compound & symmetry & case & functional & result \\
\hline
HfTi2Si3 & Cmmm & at 4 GPa & GGA-PBEsol & cell volume per atom 14.7 Å³/atom \\
GaPbTi6 & #187 & +2% uniaxial strain parallel to [11-20] & r²SCAN & E_strain 1.164 meV/atom; uniaxial stress (tension positive) 1.371 GPa \\